First-principles data

r2SCAN+rVV10 gives the reaction B-O + HCl → B-Cl + H-O of one molecule with one B-O bond in BPSG oxide with atomic ratios B/Si = 3/14 and P/Si = 2/14 (simulation cell Si28B6P4O75) (at one 1.37 Å bond picked for a low transition state, with the attacked B bonded to 3 O, and the leaving O to 1 B and 1 Si at an angle of 127° to the bond, with the molecule beside it, before it reacts) (remark: the glass is a bond-switching model) a Bader charge of the attacked B of 2.43 e, a Bader charge of the leaving O of -1.62 e, a Bader charge of the molecule's Cl of -0.37 e and a Bader charge of the transferred H of 0.36 e.
r2SCAN+rVV10 gives the reaction B-N + HF → B-F + H-N of one molecule with one B-N bond in H-containing amorphous SiBCN (8 at.% H, simulated as Si28B24N54C8H10) (at one 1.46 Å bond picked as typical, with the attacked B bonded to 3 N, and the leaving N to 1 B and 2 Si at angles of 81° and 83° to the bond, with the molecule beside it, before it reacts) (remark: the glass is a bond-switching model) a Bader charge of the attacked B of 2.22 e, a Bader charge of the leaving N of -2.28 e, a Bader charge of the molecule's F of -0.80 e and a Bader charge of the transferred H of 0.71 e.
r2SCAN+rVV10 predicts that the reaction B-N + H2 → B-H + H-N of one molecule with one B-N bond in sp²-bonded amorphous BN (at one 1.46 Å bond picked as typical, with the attacked B bonded to 3 N, and the leaving N to 3 B at angles of 119° and 129° to the bond, in the product) (remark: the glass is a bond-switching model; the attacked bond doesn't fully break) has a Bader charge of the attacked B of 2.17 e, a Bader charge of the leaving N of -1.98 e, a Bader charge of the molecule's attacking H of -0.64 e and a Bader charge of the transferred H of 0.47 e.